DFT results

We ran r²SCAN+rVV10 on a surface Ru atom (bonded to 9 Ru, and to S of the adsorbate; 1.2 Å below the adsorbate-free surface's top heavy atom; one of 2 alike) beside the adsorbed product of the step H2S → SH* + H* (H2S dissociates at a bond to H) on (2×2)-O/Ru(0001) (0.25 ML, hcp hollow) (adsorbed at an areal density of 0.99/nm²) (remark: the product may have lower forms) and found that its shortest bond length Ru-Ru is 2.57 Å, its longest bond length Ru-Ru is 2.74 Å and its bond length Ru-S (to the adsorbate) is 2.35 Å.